Simulation summary

Within r2SCAN meta-GGA, tetragonal GaSi₂Sr₅ (I4/mcm, #140) is found to have a mean Sr Bader volume of 24.4 Å^3, a mean Ga Bader volume of 64.6 Å^3 and a mean Si Bader volume of 41.1 Å^3.
Within r2SCAN meta-GGA, tetragonal As₃Ir₄La₂Mn (P-4m2, #115) is found to have a second-order elastic constant C11 of 245 GPa, a second-order elastic constant C12 of 112 GPa, a second-order elastic constant C13 of 124 GPa, a second-order elastic constant C33 of 246 GPa, a second-order elastic constant C44 of 74.3 GPa and a second-order elastic constant C66 of 71.4 GPa.
AuTaTe5 (Cmcm) was studied in r²SCAN+rVV10, where its N(EF) with SOC equals 0.28 per eV per atom.
Within r²SCAN+rVV10, tetragonal GaInMgSe₄ (I-4, #82) is found to have a number of electrons in occupied 4p states per Se atom of 4.7 and a selenium 4p band centre (filled states only, valence band top at zero) of -1.78 eV.
tetragonal Bi₂CuY (P4/nmm, #129) was studied in r²SCAN+rVV10, where its bulk resistivity times mean free path along the axis where the product is largest equals 39.9 ×10⁻¹⁶ Ω m².
BiSn4Te2Se (P2/m) was studied in r²SCAN+rVV10, where its interband imaginary permittivity ε″ at 0.5 eV equals 26, its interband imaginary permittivity ε″ at 0.75 eV equals 17, its interband imaginary permittivity ε″ at 1 eV equals 34, its interband imaginary permittivity ε″ at 1.25 eV equals 73, its interband imaginary permittivity ε″ at 1.5 eV equals 67 and its interband imaginary permittivity ε″ at 2 eV equals 35.
tetragonal La₂MnPd₃Sn₄ (P-4m2, #115) was studied in r2SCAN meta-GGA, where its mean La Bader volume equals 23.7 Å^3, its mean Mn Bader volume equals 16.2 Å^3, its mean Pd Bader volume equals 23.1 Å^3 and its mean Sn Bader volume equals 24.2 Å^3.
Within r2SCAN meta-GGA, hexagonal Hf₂MgZr₆ (P-6m2, #187) is found to have a N_5d(EF) of Hf in states/(eV·Hf atom) of 0.67 and a N_4d(EF) of Zr in states/(eV·Zr atom) of 1.03.
Within r2SCAN meta-GGA, trigonal MnO₆TeTl (P312, #149) is found to have a Re εr at 633 nm wavelength of 5.3 and an imaginary part of the dielectric constant at a wavelength of 633 nm of 4.5.
rhombohedral NaNp₃S₈Tl₄ (R-3m, #166) was studied in HSE06 hybrid DFT, where its theoretical VBM–CBM gap equals 0.00 eV.
Within r²SCAN+rVV10, monoclinic Cs₄S₃Zn (P2₁/c, #14) is found to have an E above hull of 6 meV/atom, an E_coh of 3.03 eV atom⁻¹ and a crystallographic density Dx of 3.80 g cm⁻³.
rhombohedral AuClCsRb (R3m, #160) was studied in r²SCAN+rVV10, where its number of electrons in occupied 3p states per Cl atom equals 5.8 and its chlorine 3p band centre (filled states only, valence band top at zero) equals -1.95 eV.